Compound & Symmetry & Functional & V/N [Å^3/atom] \\
\hline
MgGa4O7 & C2/c & DFT (r2SCAN) & 12 \\